Formula & Symmetry & Method & Remark & E_f [eV atom⁻¹] \\
\hline
AgBrCl & P21/m & r2SCAN+D4 & - & -0.51 \\
monoclinic Ca2PtAs2 & No. 12 & hybrid DFT (HSE06) & doubtful: it includes the strain energy of another functional's geometry & -1.11 \\
cubic TiCrMnAl & No. 216 & DFT (r2SCAN) & doubtful & -0.21 \\
hexagonal Co4PdNi & No. 187 & PET-OMat-S (machine-learned potential) & - & 0.05 \\
VP4 & C2/m & DFT (PBEsol) & - & -0.42 \\
SrAgGa6 & P4/mmm & DFT (r2SCAN) & - & -0.29 \\
tetragonal La3W2N6 & No. 139 & hybrid DFT (HSE06) & doubtful: it includes the strain energy of another functional's geometry & -1.13 \\
monoclinic TiHfZrTaSe8 & No. 10 & r2SCAN+D3(BJ) & - & -1.31 \\